Computed values

| compound | space group | system | method | result |
|---|---|---|---|---|
| CrFe2AlC | P4/mmm | Co substituting for Fe, 1 in 12 | r²SCAN | lattice constant a 3.782 angstrom; c-axis lattice parameter 3.877 angstrom; ⟨dNN⟩ (dopant site, 2-fold coordination) 1.884 angstrom; volumetric strain based on volume per atom -0.833 % |
| CoPt3 | P-6m2, #187 | Mn_Co, 1/9 substitution | GGA-PBEsol | lattice constant a 2.714 angstrom; c-axis lattice parameter 8.924 angstrom; ⟨dNN⟩ (dopant site, 12-fold coordination) 2.680 angstrom; volumetric strain based on volume per atom 0.357 % |
| Sn5Ge3Si4 | Pm, #6 | - | r²SCAN | lattice constant a 7.344 angstrom; cell length b 4.195 angstrom; c-axis lattice parameter 10.31 angstrom |
| RuCoNiAl | - | (100) thin film, approximately 7 Å thick | GGA-PBEsol | lattice constant a 3.612 angstrom; cell length b 7.319 angstrom; mean nearest-neighbour (NN) spacing 2.470 angstrom; thickness between the outermost atoms 5.488 angstrom |